| formula | case | functional | Q_Bader of Zr (ground state) [e] | Bader charge of Zr with the core hole (hole charge included) [e] |
|---|---|---|---|---|
| hydroxylated monoclinic ZrO2(-111), with 4.5 bridging OH per nm² | surface Zr atom (bonded to 6 O, and to N of the adsorbate; 1.6 Å below the adsorbate-free surface's top heavy atom) beside intact adsorbed 1,2,4-triazole, coverage 0.75 per nm² | r2SCAN on r2SCAN+rVV10 geometries | 2.65 | 2.71 |